Computed values

With r2SCAN+rVV10, we obtain for the HCl adsorption complex on clean Cu(110) (coverage 0.93 per nm², intact) (remark: at best metastable, as a reacted form is lower in r2SCAN+rVV10) a closest bonding distance of adsorbate Cl to surface Cu of 2.48 Å and a maximum change in Cl–H bond length upon adsorption of 0.079 Å.